Q: What does TM give for WRh2 (I4/mmm, tetragonal)?
A: The computed bandgap energy is 0.0 eV.

Q: What does rev-vdW-DF2 give for Ge4Zn2O4Br3Cl (P1) (at 4 GPa)?
A: The computed bandgap energy is 2.0 eV.

Task: estimate the DFT (r2SCAN) result for SrAgAs (I41md) (remark: doubtful: the gap is so narrow that the bands may be crossed or inverted).
Answer: computed bandgap energy 0.0 eV

Q: What does rSCAN give for Ca2Al3Ga5 (Amm2, orthorhombic) (biaxially strained by +3% in the (010) plane, cell otherwise fixed)?
A: The computed bandgap energy is 0.0 eV.